Calculated properties

monoclinic Sr₄Cd₃AgIn₄ [Pm] | r²SCAN | average distance between Ag and its 10 nearest neighbours 3.306 angstrom | average distance between Cd and its 10 nearest neighbours 3.348 angstrom